{"compound": "a-GeS2", "system": "reaction Ge-S + H2S → Ge-SH + H-S of one molecule with one Ge-S bond, at one 2.21 Å bond picked as typical, with the attacked Ge bonded to 4 S, and the leaving S to 2 Ge at an angle of 98° to the bond", "method": "rev-vdW-DF2 on r2SCAN+rVV10 geometries", "remark": "the same calculation in r2SCAN+rVV10 missed its lab check on reaction energies; a learned potential made the glass", "E(product) − E(empty glass) − E(free molecule) [eV]": 0.58}
{"compound": "ZrSi2", "space_group": "Cmcm", "system": "Ta migration by the vacancy mechanism, on Zr's site, paired with a vacancy of Zr, axes c < a < b", "method": "PBEsol on r2SCAN geometries", "remark": "not checked against measurements; activation energies built on it missed their lab check", "migration barrier within the (010) plane [eV]": 5.54, "Em (3D), upper bound [eV]": 6.10, "peak energy of the highest impurity–vacancy exchange step, measured from the most strongly bound impurity–vacancy pair [eV]": 5.62}
{"compound": "AlH(CH3)2* → AlH(CH3)* + CH3* on Br-precovered (8.6 nm⁻²) Al/Sc-terminated Al3Sc(111)", "system": "1.16 nm² cell", "method": "harmonic transition-state theory on RPBE//rev-vdW-DF2", "remark": "no saddle, and the path may rise further", "common logarithm of the reaction probability per surface collision from the gas phase at 300 °C, layer blocking not included": -19.6}
{"compound": "InGaZnO4 in a low-density amorphous state at 5.24 g/cm³", "system": "In atom (bonded to 5 O; to 6 O without the defect; 2.87 Å from the defect) at an O vacancy with one H 3.9 Å away (charge -1; as H on metal; the missing O was bonded to 2 In and 1 Ga; the metals nearest to the vacant site are In at 1.6 Å, In at 2.0 Å, In at 2.9 Å, In at 3.5 Å and Ga at 3.5 Å)", "method": "r2SCAN", "remark": "not checked against measurements; a learned potential made the glass; metals trap two of the electrons, and in HSE06 such forms are almost never as stable as charge +1; without the cell's charged background, about 0.2 eV higher per unit of positive charge; with the core hole its sign may differ", "In 1s BE shift (initial state only) vs. mean In BE of the defect-free film [eV]": 0.56, "In 1s binding energy shift in the initial-state approximation, relative to the same atom without the defect [eV]": 0.55}